{"formula": "H2(ads) on N(CH3)2-precovered Mo(110) with a N(CH3)2 areal density of 4.5 × 10^14 cm⁻²", "case": "surface cell area 1.12 nm²", "xc": "r2SCAN+rVV10//rev-vdW-DF2", "remark": "the same calculation in rev-vdW-DF2 missed its lab check on clean surfaces; it may split as it lands; it binds differently on the clean surface", "change in adsorption energy relative to the clean surface (positive = weaker binding) [eV]": 0.44}
{"formula": "RuO4 on O-precovered Ru(10-15) (8.9 O/nm²)", "case": "surface cell area 1.35 nm²", "xc": "RPBE//rev-vdW-DF2", "remark": "the same calculation in rev-vdW-DF2 missed its lab check on clean surfaces; the layer rearranges into a higher form than its reference, and a lower one may exist; it may split as it lands; the search may have missed a lower arrangement of the layer", "change in adsorption energy relative to the clean surface (positive = weaker binding) [eV]": 3.13}
{"formula": "Al(C2H5)3/NiAl(110) (Al/Ni termination, Cp precoverage 3.0 nm⁻²)", "case": "surface cell area 1.64 nm²", "xc": "rev-vdW-DF2", "remark": "this method missed its lab check on clean surfaces; the clean surface's cell may differ in width; it binds differently on the clean surface", "change in adsorption energy relative to the clean surface (positive = weaker binding) [eV]": 0.26}
{"formula": "HCOOH adsorbed on Rh(211) precovered with 1.7 hfac per nm²", "case": "1.78 nm² cell, hfac: hexafluoroacetylacetonate", "xc": "rev-vdW-DF2", "remark": "this method missed its lab check on clean surfaces; the search may have missed a lower arrangement of the layer; the clean surface's cell may differ in width", "change in adsorption energy relative to the clean surface (positive = weaker binding) [eV]": -0.13}